Simulation summary

At the r2SCAN with semicore states level, an O atom (bonded to 2 In and 1 Ga at 1.90 to 2.12 Å) in underdense amorphous InGaZnO₄ of density 4.75 g/cm³ (defect-free, quenched sample 4) (remark: such values missed their lab check; a learned potential made the glass) shows a ¹⁷O quadrupole coupling constant (C_Q) of 5.67 MHz.
At the PBE0-D3(BJ)//ωB97X-D3(BJ) level, the gas-phase dissociative ionization e⁻ + Ti(OMe)3 → Ti(OMe)2⁺ + OCH3 + 2 e⁻ (remark: not checked against measurements) shows a thermodynamic threshold (T = 0 K) of 10.82 eV.